Simulation summary

compound	space group	method	bulk modulus B$_{0}$ [GPa]
F$_{4}$In$_{2}$Pb	I4/mmm	rVV10	28